First-principles data

Q: What does DFT (PBEsol) give for a neutral missing O atom in CaCl2-type GeO2 [#58] (Ge-rich chemical potentials, 24 atoms per supercell, biaxial ε_∥ = -1% in (100))?
A: The defect formation enthalpy ΔH_f is 1.97 eV.

Q: What does DFT (PBE) give for a neutral missing C atom (next to 1 Si and 3 Zr) in ZrSiC2 [#156] (32-atom cell, chemical potentials of the pure elements)?
A: The defect formation enthalpy ΔH_f is 1.13 eV.

Task: estimate the DFT-LDA result for a neutral C interstitial in Al3Rh2Ir [#65] (24-atom cell, chemical potentials of the pure elements).
Answer: defect formation enthalpy ΔH_f 4.67 eV

Task: estimate the DFT (PBEsol) result for a neutral Mo-on-P antisite in MoNiP2 [#194] (32-atom cell, chemical potentials of the pure elements).
Answer: defect formation enthalpy ΔH_f 4.09 eV

Task: estimate the DFT (PBEsol) result for a neutral O vacancy (site 4 of 5) in K2TaNbO6 [Amm2] (30-atom cell, from the pure elements).
Answer: defect formation enthalpy ΔH_f 5.44 eV

Q: What does DFT (PBEsol) give for a neutral O vacancy in NiO [P42/mmc] (32-atom cell, O-rich)?
A: The defect formation enthalpy ΔH_f is 3.44 eV.

Q: What does SevenNet-l3i5 (machine-learned potential) give for a neutral missing Ga atom (site 2 of 2) in AlGa2P3 [#156] (24-atom cell, chemical potentials of the pure elements)?
A: The defect formation enthalpy ΔH_f is 3.31 eV.

Q: What does r2SCAN meta-GGA give for a neutral Ru vacancy in RuPdSi4 [R-3m] (24-atom cell, from the pure elements) (remark: doubtful: it includes the strain energy of another functional's geometry)?
A: The defect formation enthalpy ΔH_f is 1.69 eV.